Calculated properties

We ran LMBJ on CsRbZnFeH6 [#156] and found that its electron band mass is 1.83 m_0.
When K2CrSe2 [Ibam] is calculated with r2SCAN+rVV10 (remark: not the ground state), the magnetization M is 0.80 μB/atom.
When La3Si2 [#127] is calculated with N12, the density of states N(E) averaged over approximately EF ± 0.2 eV is 1.053 states/eV per atom.
When Ca2NiO3F [#129] is calculated with r2SCAN+rVV10, the magnetization M is 0.14 μB/atom.